[r2SCAN+SOC] RhPt8 (I4/mmm), Al substituting for Pt (next to 11 Pt and 1 Rh), 1 in 24: density of states N(E) averaged over approximately E_F ± 0.4 eV = 1.256 states/eV per atom
[GGA-PBEsol] Ru2GeSn (P4/mmm): density of states N(E) averaged over approximately E_F ± 0.4 eV = 0.325 states/eV per atom